Calculated properties

At the r2SCAN level, hexagonal Na2LiP (P63/mmc) shows a net magnetic moment μ of 0.00 Bohr magnetons per atom.
According to HSE06, monoclinic LiF2 (C2/m) has a computed energy band gap of 4.87 eV.